DFT results

At the HSE06 level, the point defect Sᵢ[0] in triclinic Pb₆SSeTe₄ [P1] (36-atom host supercell, chemical potentials taken from the elemental phases) (remark: doubtful: it includes the strain energy of another functional's geometry) shows a formation energy of 1.12 eV.
According to MS-PBEl, the point defect Sb_{Ca}[0] in tetragonal Ni₃RhCa₂Sb₄ [P4̄m2] (30-atom host supercell, chemical potentials taken from the elemental phases) (remark: doubtful: it includes the strain energy of another functional's geometry) has a formation energy of 2.16 eV.
At the LDA level, the point defect v_{Sc}[0] in cubic Cr₄TaSc [F4̄3m] (24-atom host supercell, chemical potentials taken from the elemental phases) (remark: doubtful: it includes the strain energy of another functional's geometry) shows a formation energy of 5.64 eV.
At the LDA level, a neutral In-on-Au antisite in Na3AuIn2 [Fd-3m] (24-atom cell, from the pure elements) (remark: doubtful: it includes the strain energy of another functional's geometry) shows a formation energy of 0.54 eV.
According to PBEsol, a neutral C interstitial in Mg2NiIn8 [P4/mmm] (33-atom cell, from the pure elements) has a formation energy of 2.66 eV.
At the r2SCAN level, the point defect Sb_{Pd}[0] (6-fold site) in hexagonal Pd₆BaSb₄ [P6̄m2] (33-atom host supercell, chemical potentials taken from the elemental phases) shows a formation energy of 1.56 eV.
At the HSE06 level, the point defect Nᵢ[0] in cubic Yb₄As₃ (28-atom host supercell, As-rich regime) (remark: doubtful: it includes the strain energy of another functional's geometry) shows a formation energy of 2.15 eV.
According to PET-OMat-S (machine-learned potential), a neutral Co-on-Al antisite in Co2CuAl2 [I4/mmm] (25-atom cell, from the pure elements) has a formation energy of 0.85 eV.
According to MACE-MPA-0 (machine-learned potential), the point defect v_{As}[0] (site 2 of 7) in triclinic Ga₃In₄As₇ [P1] (28-atom host supercell, chemical potentials taken from the elemental phases) has a formation energy of 2.31 eV.
According to LDA, a neutral Pd vacancy in PdTe4 [P-1] (30-atom cell, Pd-rich) (remark: doubtful: it includes the strain energy of another functional's geometry) has a formation energy of 1.69 eV.
At the HSE06 level, a neutral In vacancy (next to 3 As and 1 Sb) in In3GaAs3Sb [Pmm2] (32-atom cell, from the pure elements) shows a formation energy of 2.47 eV.
At the PBEsol level, the point defect v_{Pt}[0] in tetragonal Ni₄PtFe₃ [I4/mmm] (32-atom host supercell, chemical potentials taken from the elemental phases) shows a formation energy of 2.50 eV.
According to PBEsol, the point defect Va_{O}[0] (site 4 of 5) in monoclinic V₂O₅ [Cc] (28-atom host supercell, V-rich regime) has a formation energy of 0.13 eV.
At the PBEsol level, a neutral Se interstitial in ScGeSe [P4/nmm] (24-atom cell, from the pure elements) shows a formation energy of 1.60 eV.
According to PBEsol, a neutral P vacancy (site 3 of 3) in In6P3As2Sb [Pm] (24-atom cell, from the pure elements) has a formation energy of 2.37 eV.
According to r2SCAN, the point defect v_{As}[0] (next to 4 Ga) in trigonal ordered Ga₂.₅Al₁.₅N₃As [P3m1] (48-atom host supercell, chemical potentials taken from the elemental phases) has a formation energy of -2.17 eV.